titanium at the Σ5 [001](310) symmetrical tilt grain boundary in fcc aluminum (0.99 solute atoms/nm²) was studied in GGA-PBEsol (remark: the same calculation in r2SCAN missed its lab check; the solute's site lies off the boundary plane), where its E_seg at the most stable site (reference: most stable site in bulk Al, negative = bound) equals 0.06 eV.